Simulation summary

TlF₃ (thallium(III) fluoride) (Pnma, orthorhombic), (100) slab, d_slab = 8.8 Å; HLE17; computed lowest direct band-gap energy E_dir: 1.557 eV
MgCdSSe (P4/mmm), (110) surface, 13.6 Å film; HSE06; computed lowest direct band-gap energy E_dir: 1.617 eV
Sr2PdO3 (Immm); HSE06@PBE; computed lowest direct band-gap energy E_dir: 2.299 eV
GeSb₂SeTe₃ (Pm, monoclinic); HSE06@PBE; computed lowest direct band-gap energy E_dir: 0.594 eV